Q: What does PBEsol on HSE06 geometries give for a B antisite on the N site (B_N) in hexagonal boron nitride (at the measured lattice, charge -1, spin 1/2, about C3v symmetry, nucleus: B with 3 N at 1.45 Å, 2.87 Å from the atom with the most spin)?
A: The isotropic ¹¹B hyperfine coupling constant is -0.93 MHz, the b(¹¹B) (A∥ = a + 2b) is 0.88 MHz, the ¹¹B quadrupolar coupling constant C_Q is 3.47 MHz and the N↑ − N↓ in the atom's Voronoi cell is 0.021 electrons.